When BaRbAs [P6̄2m] (on the lattice of KBaAs) is calculated with DFT-r2SCAN, the K0 is 33 GPa.
We ran SevenNet-l3i5 (machine-learned potential) on Ga₃MnSr [Pm3̄m] and found that its K0 is 68 GPa.
We ran DFT (LDA) on Sr₂CaPBi [P4/mmm] and found that its K0 is 37 GPa.
When Co₂MgAsP [Fmm2] (Fmm2 order) is calculated with PET-OMat-S (machine-learned potential), the K0 is 124 GPa.
When NiRh₈ [I4/mmm] is calculated with SevenNet-l3i5 (machine-learned potential), the K0 is 275 GPa.
When CrW₂NbN₂ [P4mm] is calculated with MACE-MPA-0 (machine-learned potential), the K0 is 319 GPa.
When Rh₃TiB [Pm3̄m] is calculated with DFT-PBEsol, the K0 is 242 GPa.
We ran GAM on ordered Hg₀.₇₅Zn₀.₂₅Te [R3m] and found that its K0 is 28 GPa.
We ran MACE-MPA-0 (machine-learned potential) on TaYb₆O₁₂ [R3̄] (remark: doubtful: this method may have relaxed the cell to another structure than the given one) and found that its K0 is 81 GPa.
When Ga₂Ag₂Eu [I4/mmm] is calculated with PET-OMat-S (machine-learned potential), the K0 is 57 GPa.
We ran MACE-MPA-0 (machine-learned potential) on Co₈Hf [I4/mmm] and found that its K0 is 176 GPa.
We ran SevenNet-l3i5 (machine-learned potential) on LaRuSi2 [Cmcm] and found that its K0 is 101 GPa.
When Sr3Ga [P4/mmm] is calculated with DFT-HSE06, the K0 is 17 GPa.
When NiMoNb₂ [Fm3̄m] is calculated with DFT-HSE06 (remark: doubtful: the cells may be in different spin or electronic states, so their differences needn't come from the stated change), the K0 is 215 GPa.
We ran DFT-PBEsol on BiLuMg₂O₆ [R3] and found that its K0 is 135 GPa.
We ran DFT-r2SCAN on Si₃P₄ [P4̄3m] (on the lattice of Si3As4) and found that its K0 is 44 GPa.
When TcKCl₆ [R3̄m] is calculated with PET-MAD-S 1.6 (machine-learned potential), the K0 is 19 GPa.
When AgGdOSe [P4/nmm] is calculated with DFT-PBEsol, the K0 is 83 GPa.
We ran DFT-PBEsol on PdNiFe₂ [P4/nmm] and found that its K0 is 204 GPa.
We ran PET-MAD-S 1.6 (machine-learned potential) on Li₃RhLa₄ [Pmm2] (remark: doubtful: it relaxed to a cell whose proportions differ from the given one's by over 8%) and found that its K0 is 31 GPa.
We ran DFT-r2SCAN on Hg₄Mg₃Se₇ [R3m] and found that its K0 is 50 GPa.
When ZnGdSi [P6̄m2] is calculated with MACE-MPA-0 (machine-learned potential), the K0 is 87 GPa.
When TaAg₃SeTe₃ [R3m] is calculated with DFT-PBEsol, the K0 is 56 GPa.
When AlO [Imm2] (on the lattice of GaO) is calculated with CHGNet 0.3.0 (machine-learned potential), the K0 is 82 GPa.